r2SCAN molecular dynamics run on reconstructed amorphous SiO₂ with F, one impact of a neutral 50 eV Ar atom, incident at 30° from the normal, on a line that passes 1.22 Å from F at the top and 0.88 Å from O 3.1 Å below the top, slab at 0 K (remark: one trajectory, not a mean; a learned potential made the glass) finished: maximum E_recoil over all F atoms of the slab = 3.65 eV